Relaxed structures from a DFT study of Re on Zn's site in MgZnO2 (Pmc21)

They can include metastable forms and reference structures, such as a clean host or a free molecule. Learned potentials proposed many of the starting structures, and made any amorphous part.

A periodic cell (Mg40O80ReZn39, charge +1, atomic moments summing to 1.8 μB), relaxed in r2SCAN with forces of up to 0.15 eV/Å left:
160
Lattice="13.0582 0 0 6.5291 5.614 -10.3053 6.5291 11.228 5.1527" pbc="T T T"
Mg 9.844 4.508 -7.756
Zn 11.573 7.535 -7.773
Zn 17.86 7.553 -7.776
Mg 16.261 10.313 -7.765
Mg 19.487 10.303 -7.766
Mg 13.079 4.639 -7.737
Mg 6.544 4.693 -7.737
Mg 16.33 4.664 -7.747
Zn 14.704 7.496 -7.737
Mg 9.751 10.256 -7.74
Mg 13.033 10.304 -7.741
Re 8.417 7.343 -7.362
O 6.481 6.668 -7.188
O 21.086 9.348 -7.174
O 14.654 9.376 -7.153
O 17.877 9.407 -7.156
O 13.094 6.512 -7.119
O 16.317 6.528 -7.12
O 11.399 9.372 -7.145
O 22.834 12.126 -7.138
O 13.053 12.166 -7.138
O 16.302 12.17 -7.145
O 19.565 12.156 -7.144
O 10.022 6.373 -7.03
Zn 4.892 3.744 -5.16
Zn 8.171 3.736 -5.162
Zn 14.711 3.744 -5.161
Mg 6.501 6.573 -5.177
Zn 14.683 9.369 -5.153
Zn 17.917 9.376 -5.168
Mg 13.062 12.203 -5.165
Mg 16.312 12.196 -5.169
Mg 19.576 12.195 -5.171
Mg 22.859 12.201 -5.166
Zn 14.685 14.98 -5.165
Zn 17.963 14.967 -5.181
Zn 21.218 14.974 -5.162
Zn 24.484 14.988 -5.165
Zn 11.475 3.688 -5.136
Mg 13.112 6.553 -5.145
Mg 16.333 6.569 -5.147
Zn 8.146 9.431 -5.137
Zn 11.439 9.362 -5.149
Mg 9.931 6.475 -4.985
O 8.236 7.453 -4.841
O 6.539 4.712 -4.59
O 11.504 7.488 -4.553
O 14.717 7.489 -4.563
O 17.962 7.494 -4.576
O 9.793 10.316 -4.576
O 13.055 10.33 -4.557
O 19.563 10.316 -4.563
O 11.428 13.104 -4.576
O 14.691 13.104 -4.562
O 17.948 13.091 -4.573
O 21.216 13.086 -4.582
O 19.584 15.922 -4.554
O 22.848 15.931 -4.563
O 9.827 4.611 -4.521
O 13.08 4.685 -4.535
O 16.329 4.699 -4.537
O 16.307 10.329 -4.547
O 13.06 15.933 -4.544
O 16.335 15.916 -4.548
Zn 8.168 7.48 -2.654
Zn 11.451 1.839 -2.558
Zn 4.894 1.865 -2.568
Zn 8.161 1.859 -2.594
Zn 14.697 1.862 -2.586
Mg 6.523 4.648 -2.613
Mg 9.798 4.597 -2.556
Mg 13.08 4.636 -2.559
Mg 16.314 4.646 -2.562
Zn 11.482 7.497 -2.564
Zn 14.704 7.491 -2.574
Zn 17.94 7.492 -2.582
Mg 9.807 10.288 -2.594
Mg 13.063 10.286 -2.582
Mg 16.319 10.278 -2.574
Mg 19.579 10.266 -2.59
Zn 11.44 13.124 -2.589
Zn 14.688 13.087 -2.573
Zn 17.98 13.052 -2.585
Zn 21.236 13.098 -2.592
O 9.796 6.523 -2.088
O 8.17 9.345 -2.061
O 8.14 3.741 -1.999
O 11.445 3.732 -1.995
O 4.899 3.753 -1.995
O 6.554 6.54 -2.048
O 13.082 6.515 -1.977
O 16.33 6.522 -1.973
O 11.428 9.374 -2.003
O 14.688 9.37 -1.994
O 17.953 9.367 -1.992
O 19.617 12.127 -1.98
O 9.811 12.155 -1.988
O 13.054 12.155 -1.975
O 16.329 12.151 -1.969
O 18.01 14.925 -1.972
O 11.444 15.014 -1.994
O 14.691 14.989 -1.994
O 21.242 14.975 -1.993
O 14.7 3.721 -1.929
Mg 9.787 6.579 -0.078
Mg 6.538 0.943 -0.023
Mg 3.266 0.95 0.033
Mg 9.783 0.954 -0.027
Zn 8.135 3.745 -0.01
Zn 4.89 3.752 -0.011
Zn 11.405 3.753 -0.017
Mg 6.531 6.576 -0.049
Mg 13.063 6.572 -0.009
Mg 16.32 6.564 0.001
Zn 8.166 9.367 -0.035
Zn 11.428 9.368 -0.008
Zn 14.695 9.358 -0.003
Zn 17.962 9.357 0.005
Mg 9.805 12.19 -0.017
Mg 13.058 12.185 -0.003
Mg 16.333 12.176 0.006
Mg 19.61 12.168 -0.012
Mg 13.071 0.973 0.073
Zn 14.678 3.716 0.06
O 8.164 7.481 0.534
O 11.413 7.47 0.545
O 4.91 1.858 0.58
O 8.157 1.864 0.582
O 11.406 1.872 0.561
O 3.253 4.684 0.604
O 6.513 4.712 0.59
O 9.771 4.718 0.56
O 13.039 4.694 0.583
O 14.69 7.473 0.582
O 17.96 7.466 0.568
O 9.789 10.317 0.586
O 13.058 10.309 0.59
O 16.327 10.302 0.596
O 19.603 10.302 0.602
O 17.982 13.046 0.605
O 11.428 13.095 0.592
O 14.694 13.084 0.574
O 21.232 13.087 0.588
O 1.658 1.839 0.838
Zn 8.15 7.505 2.534
Zn 11.403 7.495 2.543
Zn 4.883 7.483 2.562
Zn 14.678 7.485 2.569
Mg 6.531 10.285 2.584
Mg 9.79 10.288 2.566
Mg 13.059 10.269 2.558
Mg 16.319 10.266 2.566
O 11.421 9.372 3.14
O 8.164 9.376 3.154
O 14.686 9.364 3.155
O 17.954 9.367 3.151
O 13.057 12.138 3.165
O 16.322 12.14 3.161
O 19.619 12.149 3.244
O 9.789 12.151 3.218

A periodic cell (Mg40O80ReZn39, charge +1, atomic moments summing to 1.8 μB), relaxed in r2SCAN with forces of up to 0.38 eV/Å left:
160
Lattice="13.0582 0 0 6.5291 5.614 -10.3053 6.5291 11.228 5.1527" pbc="T T T"
O 8.136 7.456 -9.454
Zn 17.811 7.537 -7.764
Zn 11.523 7.56 -7.771
Mg 9.897 10.306 -7.753
Mg 13.127 10.318 -7.763
Mg 6.48 4.515 -7.74
Mg 16.304 4.641 -7.729
Mg 9.779 4.694 -7.73
Mg 13.053 4.665 -7.741
Zn 14.679 7.495 -7.73
Mg 16.353 10.309 -7.734
Mg 19.637 10.259 -7.731
Re 7.919 7.348 -7.355
O 9.846 6.669 -7.181
O 21.358 9.348 -7.161
O 13.061 6.532 -7.117
O 16.292 6.516 -7.111
O 11.511 9.411 -7.149
O 14.732 9.377 -7.15
O 17.986 9.373 -7.136
O 19.615 12.126 -7.131
O 13.093 12.17 -7.133
O 16.334 12.169 -7.13
O 22.885 12.157 -7.134
O 6.307 6.38 -7.018
Zn 11.44 3.745 -5.155
Zn 14.674 3.741 -5.157
Mg 9.828 6.568 -5.173
Zn 11.471 9.375 -5.159
Zn 14.699 9.369 -5.151
Mg 13.077 12.199 -5.16
Mg 16.324 12.206 -5.157
Mg 19.588 12.202 -5.16
Mg 22.871 12.197 -5.162
Zn 14.689 14.98 -5.159
Zn 17.947 14.988 -5.162
Zn 21.216 14.973 -5.154
Zn 24.474 14.973 -5.172
Zn 4.847 3.684 -5.127
Zn 8.154 3.73 -5.144
Mg 13.051 6.569 -5.143
Mg 16.273 6.554 -5.137
Zn 8.183 9.434 -5.12
Zn 17.94 9.365 -5.14
Mg 6.39 6.471 -4.969
O 8.088 7.451 -4.838
O 9.79 4.71 -4.584
O 11.42 7.492 -4.572
O 14.667 7.489 -4.561
O 9.823 10.315 -4.556
O 16.327 10.332 -4.551
O 19.591 10.314 -4.569
O 11.44 13.095 -4.565
O 14.698 13.108 -4.551
O 17.961 13.105 -4.57
O 21.232 13.085 -4.573
O 19.588 15.929 -4.555
O 6.499 4.609 -4.513
O 13.059 4.7 -4.53
O 16.303 4.686 -4.528
O 17.881 7.49 -4.544
O 13.079 10.331 -4.541
O 13.046 15.918 -4.532
O 16.317 15.933 -4.536
O 22.853 15.923 -4.545
Zn 8.172 1.857 -2.583
Zn 11.439 1.864 -2.564
Zn 14.695 1.864 -2.579
Mg 9.803 4.649 -2.605
Mg 13.071 4.646 -2.555
Zn 8.157 7.481 -2.643
Zn 11.442 7.494 -2.578
Zn 14.677 7.493 -2.57
Zn 17.896 7.504 -2.553
Mg 9.811 10.268 -2.582
Mg 13.071 10.282 -2.567
Mg 16.324 10.289 -2.575
Mg 19.579 10.29 -2.588
Zn 11.413 13.053 -2.579
Zn 14.707 13.092 -2.564
Zn 17.952 13.129 -2.586
Zn 21.22 13.099 -2.583
Zn 4.88 1.842 -2.547
Mg 6.528 4.597 -2.548
Mg 16.306 4.641 -2.549
O 6.528 6.525 -2.086
O 8.159 9.344 -2.06
O 4.884 3.734 -1.985
O 8.185 3.741 -1.992
O 11.426 3.753 -1.99
O 9.77 6.543 -2.042
O 13.053 6.524 -1.97
O 16.301 6.52 -1.967
O 11.435 9.369 -1.987
O 14.701 9.372 -1.987
O 17.959 9.379 -1.993
O 9.776 12.127 -1.974
O 13.064 12.155 -1.962
O 16.338 12.158 -1.969
O 19.581 12.158 -1.988
O 11.375 14.927 -1.964
O 14.691 14.993 -1.981
O 17.938 15.019 -1.989
O 21.201 14.977 -1.988
O 14.687 3.721 -1.921
Mg 6.543 6.583 -0.071
Mg 9.79 0.943 -0.018
Mg 6.542 0.952 -0.021
Mg 13.061 0.95 0.042
Zn 8.191 3.743 -0.003
Zn 4.919 3.754 -0.008
Zn 11.435 3.752 -0.006
Mg 9.801 6.577 -0.041
Mg 13.069 6.564 0.006
Mg 16.325 6.572 0.002
Zn 8.167 9.367 -0.03
Zn 11.434 9.357 0.01
Zn 14.702 9.356 0.004
Zn 17.965 9.366 0.003
Mg 9.783 12.169 -0.006
Mg 13.059 12.176 0.014
Mg 16.336 12.184 0.003
Mg 19.587 12.193 -0.016
Mg 3.254 0.973 0.084
Zn 14.706 3.719 0.071
O 8.168 7.48 0.541
O 4.921 1.875 0.569
O 8.17 1.861 0.588
O 11.418 1.859 0.591
O 3.286 4.693 0.597
O 6.556 4.718 0.562
O 9.813 4.71 0.596
O 13.071 4.684 0.615
O 11.43 7.466 0.576
O 14.698 7.472 0.592
O 17.975 7.471 0.556
O 9.789 10.303 0.604
O 13.068 10.302 0.601
O 16.335 10.311 0.598
O 19.603 10.321 0.589
O 11.411 13.046 0.614
O 14.699 13.081 0.584
O 17.965 13.098 0.597
O 21.219 13.089 0.595
Zn 8.184 7.511 2.539
Zn 4.937 7.495 2.557
Zn 11.45 7.483 2.571
Zn 14.714 7.486 2.58
Mg 6.542 10.29 2.57
Mg 9.799 10.285 2.588
Mg 13.07 10.265 2.571
Mg 16.33 10.267 2.567
O 8.165 9.378 3.163
O 11.433 9.367 3.157
O 14.702 9.365 3.165
O 17.97 9.374 3.15
O 13.067 12.141 3.168
O 16.334 12.138 3.171
O 19.603 12.153 3.227
O 9.769 12.15 3.253

A periodic cell (Mg16O32ReZn15, charge +1, atomic moments summing to 1.8 μB), relaxed in r2SCAN with forces of up to 0.15 eV/Å left:
64
Lattice="-6.5291 5.614 5.1527 -6.5291 5.614 -5.1527 -6.5291 -5.614 5.1527" pbc="T T T"
Mg -6.555 4.484 -2.616
Mg -9.793 4.653 -2.574
O -8.192 3.687 -1.997
O -4.893 3.72 -1.982
O -9.809 6.536 -1.989
Mg -3.274 0.944 -0.002
Mg -9.777 0.971 0.013
Mg -6.513 0.951 -0.021
Zn -8.145 3.735 -0.016
Zn -4.894 3.741 0.006
Zn -11.418 3.831 -0.011
Mg -9.812 6.592 -0.015
Zn -11.412 9.363 -0.003
O -8.144 1.856 0.574
O -4.891 1.861 0.59
O -13.061 4.696 0.603
O -9.767 4.714 0.572
O -6.529 4.654 0.649
O -11.443 7.485 0.582
O -13.055 10.338 0.589
O -11.425 1.908 0.678
Zn -14.831 1.973 2.533
Mg -9.711 4.654 2.539
Mg -9.852 -0.875 2.581
Mg -6.545 -0.938 2.55
Re -11.821 1.683 2.619
Zn -8.131 1.928 2.55
Zn -4.925 1.874 2.574
Mg -13.013 4.589 2.573
Mg -6.489 4.657 2.612
Zn -14.688 7.413 2.579
Zn -11.41 7.451 2.568
O -9.868 1.114 3.12
O -11.29 3.647 3.095
O -8.203 -1.791 3.152
O -4.915 -1.846 3.169
O -6.555 0.925 3.178
O -14.713 3.8 3.174
O -8.108 3.777 3.182
O -4.862 3.752 3.168
O -13.036 6.479 3.162
O -9.791 6.505 3.186
O -16.363 6.554 3.199
O -13.256 0.738 3.332
Mg -6.553 -4.65 5.091
Zn -8.174 -1.832 5.135
Mg -9.804 1.01 5.129
Zn -11.407 3.752 5.131
Mg -6.543 0.961 5.155
Zn -8.166 3.745 5.153
Zn -14.715 3.778 5.17
Mg -13.14 0.92 5.376
O -8.163 -3.735 5.72
O -9.803 -0.866 5.72
O -11.469 1.861 5.694
O -8.172 1.867 5.744
O -13.036 4.685 5.721
O -14.746 1.903 5.771
O -16.339 4.733 5.771
O -9.797 4.688 5.759
Mg -9.804 -0.911 7.704
Zn -11.415 1.912 7.707
Zn -14.751 1.932 7.76
O -13.063 0.958 8.276

A periodic cell (Mg16O32ReZn15, atomic moments summing to 2.8 μB), relaxed in r2SCAN with forces of up to 0.23 eV/Å left:
64
Lattice="-6.5291 5.614 5.1527 -6.5291 5.614 -5.1527 -6.5291 -5.614 5.1527" pbc="T T T"
Mg -6.514 4.62 -2.605
O -4.906 3.723 -2.001
O -8.156 3.763 -2.033
O -9.776 6.557 -2.041
Zn -8.131 3.711 -0.053
Mg -9.779 6.629 -0.081
Mg -13.067 0.936 0.018
Mg -9.799 0.937 0.018
Mg -6.527 0.913 -0.004
Mg -3.285 0.913 -0.002
Zn -4.905 3.732 -0.008
Zn -11.43 9.36 0
Zn -11.43 3.819 0.079
O -13.182 4.773 0.452
O -9.682 4.775 0.453
O -8.166 1.837 0.592
O -4.906 1.849 0.554
O -11.433 1.854 0.551
O -6.532 4.656 0.612
O -11.434 7.465 0.556
O -13.083 10.284 0.59
O -11.432 3.988 2.327
Mg -13.194 4.79 2.412
Mg -9.673 4.791 2.412
Mg -9.826 -0.995 2.549
Zn -4.905 1.868 2.524
Mg -6.521 -0.965 2.587
Mg -3.291 -0.964 2.587
Zn -14.674 1.882 2.559
Zn -8.192 1.886 2.557
Mg -6.524 4.641 2.584
Zn -14.719 7.502 2.556
Zn -11.437 7.463 2.553
Re -11.432 2.182 2.858
O -8.183 -1.856 3.12
O -6.562 0.942 3.11
O -14.674 3.751 3.139
O -8.192 3.754 3.141
O -4.905 -1.845 3.234
O -12.945 0.881 3.213
O -9.919 0.881 3.214
O -4.903 3.73 3.169
O -16.274 6.493 3.22
O -13.082 6.565 3.173
O -9.788 6.565 3.174
Zn -8.203 -1.905 5.101
Mg -6.559 1.014 5.07
Zn -11.434 3.52 5.13
Zn -14.633 3.763 5.14
Zn -8.234 3.759 5.143
Mg -13.036 0.931 5.246
Mg -9.829 0.927 5.247
O -8.172 -3.779 5.747
O -14.678 1.875 5.714
O -8.189 1.872 5.713
O -16.31 4.671 5.746
O -9.803 -0.964 5.764
O -12.999 4.658 5.76
O -9.867 4.657 5.759
O -11.432 1.68 6.024
Mg -9.811 -0.974 7.736
Zn -14.676 1.881 7.711
Zn -11.431 1.858 7.934
O -13.118 0.879 8.373

A periodic cell (Mg16O32ReZn15, charge +4, net moment 1 μB), relaxed in HSE06 with forces of up to 0.29 eV/Å left:
64
Lattice="-6.5291 5.614 5.1527 -6.5291 5.614 -5.1527 -6.5291 -5.614 5.1527" pbc="T T T"
Mg -6.521 4.482 -2.643
Mg -9.746 4.673 -2.572
O -8.16 3.743 -1.981
O -4.897 3.735 -1.954
O -9.791 6.511 -1.945
Zn -11.425 3.995 -0.081
Mg -9.72 0.885 0.046
Mg -6.511 0.949 -0.019
Mg -3.282 0.949 -0.019
Zn -8.129 3.73 -0.018
Zn -4.897 3.704 0.033
Mg -13.061 6.601 0.018
Mg -9.79 6.601 0.018
Zn -11.426 9.311 -0.025
O -4.896 1.831 0.608
O -8.151 1.851 0.59
O -13.071 4.682 0.568
O -9.781 4.683 0.568
O -6.522 4.687 0.627
O -11.425 7.46 0.614
O -13.061 10.266 0.583
O -11.425 1.723 0.968
Mg -9.801 -1.133 2.51
Zn -14.923 1.968 2.493
Zn -7.925 1.968 2.493
Mg -13.185 4.749 2.502
Mg -9.666 4.749 2.502
Mg -6.576 -0.942 2.581
Zn -4.896 1.848 2.578
Mg -16.35 4.646 2.604
Mg -6.501 4.647 2.604
Zn -14.689 7.489 2.591
Zn -11.426 7.469 2.585
Re -11.425 1.88 2.846
O -11.426 3.65 2.9
O -4.896 -1.869 3.111
O -12.947 0.902 3.071
O -9.905 0.901 3.071
O -8.162 -1.871 3.172
O -6.53 0.897 3.208
O -14.678 3.742 3.163
O -8.172 3.742 3.163
O -4.897 3.718 3.164
O -16.343 6.538 3.212
O -13.066 6.533 3.174
O -9.785 6.533 3.174
O -11.426 1.897 4.916
Zn -8.194 -1.885 5.135
Zn -14.694 3.714 5.147
Zn -8.158 3.714 5.147
Mg -6.601 -4.729 5.199
Mg -13.123 0.89 5.201
Mg -9.729 0.89 5.202
Zn -11.425 3.81 5.445
O -8.171 -3.763 5.743
O -16.32 4.653 5.736
O -13.064 4.672 5.747
O -9.788 4.673 5.747
O -9.8 -0.927 5.78
O -14.665 1.851 5.756
O -8.186 1.851 5.756
Zn -14.691 1.875 7.744
Zn -11.425 1.86 8.078
O -13.037 0.925 8.365

A periodic cell (Mg16O32ReZn15, charge +3, net moment 2 μB), relaxed in HSE06:
64
Lattice="-6.5291 5.614 5.1527 -6.5291 5.614 -5.1527 -6.5291 -5.614 5.1527" pbc="T T T"
Mg -6.536 4.527 -2.639
Mg -9.78 4.67 -2.557
O -8.167 3.751 -1.985
O -4.898 3.765 -1.966
O -9.795 6.529 -1.957
Mg -6.521 0.957 -0.012
Mg -3.276 0.957 -0.011
Zn -8.148 3.746 -0.013
Zn -4.899 3.726 0.026
Zn -11.428 3.821 0.033
Mg -13.049 6.59 0.012
Mg -9.805 6.59 0.012
Zn -11.428 9.335 -0.023
Mg -13.089 0.932 0.059
Mg -9.766 0.931 0.059
O -4.899 1.85 0.597
O -8.156 1.865 0.582
O -13.069 4.694 0.575
O -9.786 4.694 0.575
O -6.528 4.694 0.625
O -11.427 7.482 0.612
O -13.06 10.293 0.581
O -11.427 1.852 0.867
Mg -9.79 -1.086 2.514
Zn -14.88 1.959 2.501
Zn -7.976 1.959 2.502
Mg -13.138 4.73 2.516
Mg -9.717 4.731 2.516
Mg -6.547 -0.944 2.596
Zn -4.899 1.863 2.572
Mg -16.34 4.659 2.604
Mg -6.516 4.659 2.604
Zn -14.686 7.492 2.591
Zn -11.427 7.486 2.586
Re -11.428 1.852 2.883
O -11.427 3.693 3.009
O -13.012 0.923 3.068
O -9.845 0.924 3.068
O -8.159 -1.863 3.168
O -4.899 -1.869 3.171
O -6.531 0.915 3.196
O -4.899 3.737 3.16
O -14.676 3.754 3.167
O -8.18 3.754 3.167
O -16.342 6.549 3.208
O -13.06 6.539 3.177
O -9.794 6.539 3.177
O -11.427 1.877 4.974
Zn -8.178 -1.868 5.139
Mg -13.134 0.901 5.186
Mg -9.721 0.9 5.186
Zn -14.691 3.736 5.153
Zn -8.164 3.736 5.153
Zn -11.428 3.834 5.292
O -8.17 -3.749 5.734
O -16.324 4.679 5.733
O -9.798 -0.92 5.777
O -14.683 1.863 5.753
O -8.172 1.863 5.753
O -13.059 4.687 5.76
O -9.796 4.687 5.76
Zn -14.698 1.878 7.744
Zn -11.427 1.876 8.057
O -13.042 0.935 8.36

A periodic cell (Mg16O32ReZn15, charge +2, net moment 1 μB), relaxed in HSE06 with forces of up to 0.27 eV/Å left:
64
Lattice="-6.5291 5.614 5.1527 -6.5291 5.614 -5.1527 -6.5291 -5.614 5.1527" pbc="T T T"
Mg -6.549 4.583 -2.629
Mg -9.792 4.679 -2.556
O -8.17 3.761 -1.984
O -4.9 3.797 -1.978
O -9.799 6.546 -1.961
Mg -9.792 0.958 0.049
Mg -6.524 0.967 -0.008
Mg -3.273 0.968 -0.008
Zn -8.161 3.758 -0.007
Zn -4.899 3.75 0.017
Mg -13.044 6.595 0.01
Mg -9.809 6.595 0.011
Zn -11.429 9.359 -0.013
Mg -13.063 0.958 0.055
Zn -11.427 3.759 0.065
O -8.159 1.875 0.573
O -4.899 1.871 0.59
O -13.063 4.707 0.579
O -9.793 4.708 0.581
O -6.535 4.699 0.623
O -11.427 7.499 0.61
O -13.066 10.31 0.581
O -11.427 1.861 0.8
Mg -9.777 -1.041 2.521
Zn -14.831 1.947 2.513
Zn -8.016 1.951 2.511
Mg -13.1 4.713 2.531
Mg -9.76 4.713 2.533
Mg -6.534 -0.936 2.597
Zn -4.897 1.882 2.569
Mg -16.332 4.666 2.601
Mg -6.525 4.669 2.6
Zn -14.679 7.5 2.591
Zn -11.429 7.509 2.586
Re -11.416 1.794 2.932
O -13.099 0.934 3.114
O -9.753 0.926 3.117
O -11.432 3.73 3.093
O -8.155 -1.855 3.167
O -4.898 -1.863 3.18
O -6.525 0.931 3.191
O -14.676 3.767 3.166
O -8.181 3.767 3.165
O -4.9 3.756 3.163
O -13.054 6.546 3.177
O -9.802 6.546 3.177
O -16.343 6.559 3.188
Zn -8.166 -1.858 5.145
O -11.426 1.874 5.11
Mg -13.131 0.917 5.185
Mg -9.724 0.916 5.198
Zn -14.682 3.75 5.153
Zn -11.429 3.846 5.216
Zn -8.173 3.752 5.154
O -8.168 -3.739 5.726
O -16.32 4.697 5.732
O -9.792 -0.918 5.777
O -14.695 1.876 5.756
O -8.158 1.876 5.756
O -13.062 4.709 5.77
O -9.795 4.709 5.769
Zn -14.703 1.882 7.744
Zn -11.429 1.888 7.975
O -13.042 0.944 8.347

A periodic cell (Mg16O32ReZn15, charge +1, net moment 2 μB), relaxed in HSE06:
64
Lattice="-6.5291 5.614 5.1527 -6.5291 5.614 -5.1527 -6.5291 -5.614 5.1527" pbc="T T T"
Mg -6.512 4.544 -2.634
Mg -9.774 4.675 -2.545
O -8.162 3.737 -1.989
O -4.899 3.689 -1.98
O -9.768 6.549 -1.982
Mg -6.553 0.973 0
Mg -3.244 0.973 -0.001
Zn -8.148 3.735 -0.006
Zn -4.899 3.727 0.005
Zn -11.428 3.754 0.002
Mg -9.793 6.594 -0.017
Zn -11.428 9.328 -0.024
Mg -13.023 0.963 0.059
Mg -9.832 0.964 0.055
O -4.899 1.839 0.577
O -8.191 1.861 0.591
O -13.066 4.708 0.552
O -9.789 4.709 0.551
O -6.527 4.678 0.633
O -11.427 7.461 0.595
O -13.056 10.289 0.558
O -11.427 1.917 0.832
Mg -9.815 -1.07 2.519
Mg -13.149 4.739 2.505
Mg -9.707 4.739 2.505
Mg -6.552 -0.939 2.607
Zn -14.658 1.855 2.56
Zn -8.198 1.855 2.561
Zn -4.899 1.851 2.556
Mg -16.336 4.642 2.607
Mg -6.519 4.643 2.607
Zn -11.427 7.437 2.583
Zn -14.731 7.482 2.576
Re -11.426 2.098 2.956
O -4.899 -1.881 3.136
O -12.989 0.779 3.134
O -9.867 0.779 3.14
O -11.428 3.985 3.147
O -8.164 -1.878 3.162
O -6.559 0.935 3.17
O -14.676 3.734 3.156
O -8.179 3.734 3.155
O -4.898 3.721 3.157
O -16.376 6.543 3.189
O -13.097 6.553 3.178
O -9.758 6.553 3.178
Zn -8.178 -1.88 5.145
Mg -13.094 0.894 5.127
Mg -9.76 0.893 5.132
Mg -6.533 0.98 5.136
Zn -14.68 3.736 5.142
Zn -8.176 3.736 5.141
Zn -11.428 3.887 5.281
O -11.427 1.912 5.423
O -8.136 -3.753 5.744
O -14.67 1.852 5.732
O -8.184 1.852 5.733
O -16.329 4.677 5.711
O -9.799 -0.937 5.786
O -13.086 4.72 5.783
O -9.77 4.72 5.783
Zn -14.652 1.868 7.728
Zn -11.428 1.874 7.687
O -13.008 0.929 8.345

A periodic cell (Mg16O32ReZn15, net moment 3 μB), relaxed in HSE06 with forces of up to 0.17 eV/Å left:
64
Lattice="-6.5291 5.614 5.1527 -6.5291 5.614 -5.1527 -6.5291 -5.614 5.1527" pbc="T T T"
Mg -6.483 4.484 -2.603
Mg -9.764 4.718 -2.595
O -9.665 6.607 -2.05
O -4.852 3.594 -2.013
O -8.166 3.742 -2.007
Mg -3.324 0.959 -0.05
Mg -9.746 6.613 -0.072
Mg -6.55 0.97 -0.032
Zn -8.154 3.746 -0.015
Zn -4.94 3.75 -0.023
Zn -11.452 3.876 -0.029
Zn -11.414 9.355 0.005
Mg -9.807 0.974 0.068
O -9.78 4.734 0.542
O -11.416 7.457 0.53
O -8.168 1.873 0.569
O -4.928 1.86 0.573
O -13.105 4.746 0.563
O -13.069 10.333 0.588
O -11.441 1.984 0.676
O -6.563 4.606 0.748
Zn -14.543 1.998 2.435
Mg -6.542 -0.915 2.533
Mg -9.77 4.628 2.502
Mg -13.151 4.658 2.527
Zn -11.42 7.378 2.513
Mg -9.831 -0.95 2.587
Re -11.905 1.804 2.631
Zn -8.154 1.87 2.555
Zn -4.841 1.883 2.551
Zn -14.733 7.457 2.575
Mg -6.55 4.628 2.69
O -11.45 3.714 3.042
O -8.165 -1.822 3.119
O -6.501 0.948 3.143
O -9.792 0.954 3.107
O -13.083 6.514 3.147
O -9.8 6.462 3.137
O -4.893 -1.779 3.158
O -8.195 3.735 3.197
O -4.903 3.747 3.19
O -14.799 3.862 3.165
O -16.371 6.579 3.248
O -12.439 0.381 3.665
Zn -8.225 -1.794 5.104
Mg -9.841 0.991 5.084
Mg -6.553 0.996 5.11
Zn -14.724 3.751 5.128
Mg -6.595 -4.604 5.167
Zn -11.449 3.769 5.155
Zn -8.198 3.751 5.17
Mg -13.031 0.89 5.461
O -8.262 -3.685 5.562
O -9.858 -0.861 5.733
O -8.194 1.868 5.738
O -13.071 4.707 5.706
O -9.83 4.709 5.732
O -14.674 1.879 5.77
O -11.409 1.933 5.806
O -16.351 4.713 5.774
Mg -9.875 -0.885 7.713
Zn -14.731 1.894 7.776
Zn -11.417 1.946 7.782
O -13.048 0.941 8.325

A periodic cell (Mg16O32ReZn15, charge -1, net moment 2 μB), relaxed in HSE06 with forces of up to 0.22 eV/Å left:
64
Lattice="-6.5291 5.614 5.1527 -6.5291 5.614 -5.1527 -6.5291 -5.614 5.1527" pbc="T T T"
Mg -6.468 4.527 -2.626
O -4.862 3.545 -2.041
O -8.151 3.758 -2.016
O -9.689 6.6 -2.04
Mg -6.548 0.962 -0.052
Zn -4.968 3.778 -0.05
Mg -9.759 6.609 -0.069
Mg -3.324 0.966 -0.043
Zn -8.153 3.763 -0.02
Zn -11.461 3.857 -0.011
Zn -11.414 9.349 -0.005
Mg -13.114 1.025 0.121
Mg -9.817 0.985 0.082
O -8.154 1.885 0.546
O -9.782 4.739 0.54
O -11.431 7.445 0.517
O -4.939 1.876 0.56
O -11.421 1.996 0.642
O -13.12 4.742 0.565
O -13.075 10.293 0.559
O -6.585 4.657 0.75
Mg -6.548 -0.915 2.532
Zn -14.484 1.949 2.515
Zn -8.122 1.892 2.537
Zn -4.836 1.895 2.542
Mg -13.14 4.599 2.536
Mg -9.775 4.618 2.502
Zn -11.427 7.342 2.501
Mg -9.858 -0.93 2.597
Mg -3.242 -0.897 2.552
Zn -14.734 7.459 2.571
Re -11.89 1.72 2.656
Mg -6.552 4.68 2.699
O -11.433 3.735 3.037
O -8.18 -1.813 3.123
O -9.714 0.97 3.101
O -6.486 0.951 3.14
O -13.095 6.485 3.132
O -9.796 6.456 3.143
O -4.898 -1.766 3.166
O -8.181 3.751 3.186
O -4.911 3.762 3.174
O -14.824 3.869 3.161
O -16.372 6.588 3.25
O -12.181 0.262 3.725
Zn -8.242 -1.802 5.115
Mg -9.888 1.002 5.057
Mg -6.576 0.987 5.108
Zn -14.727 3.75 5.116
Zn -11.464 3.751 5.089
Zn -8.213 3.747 5.158
Mg -13.044 0.937 5.36
O -8.279 -3.675 5.599
O -9.878 -0.852 5.719
O -8.22 1.863 5.734
O -13.076 4.709 5.707
O -9.845 4.707 5.727
O -14.696 1.882 5.786
O -11.43 1.947 5.844
O -16.357 4.712 5.774
Mg -9.879 -0.87 7.698
Zn -14.722 1.895 7.794
Zn -11.443 1.949 7.813
O -13.061 0.963 8.402
